First-principles data

DD-PBE0 on HSE06 geometries gives vanadium (V, which isn't a vacancy) on Si's site in diamond cubic Si (space group Fd-3m) (charge 0, spin 1/2, about D2d symmetry, nucleus: Si with 4 Si at 2.35 to 2.36 Å, 5.98 Å from the atom with the most spin, mean of 8 alike) (remark: the ground state is unsure; sensitive to the k-mesh; the isotropic part lacks core polarization) a Si-29 contact hyperfine constant of 2.12 MHz and a ²⁹Si anisotropic hyperfine parameter b (with A∥ = a + 2b) of 0.45 MHz.